Calculated properties

Compound & Symmetry & System & Theory & Calculated E_gap [eV] \\
\hline
InGaAlN₃(112̄0) & P3m1 & 8.2 Å film & HSE06@PBE & 1.88 \\